DFT results

| crystal | system | functional | remark | ¹¹⁵In C_Q [MHz] |
|---|---|---|---|---|
| low-density amorphous structure of InGaZnO4 at 5.24 grams per cubic centimetre | In atom (bonded to 6 O at 2.08 to 2.63 Å), defect-free, melt-quenched sample 7 | HSE06 on r2SCAN geometries | such values missed their lab check, which had only other elements; a learned potential made the glass | 214 |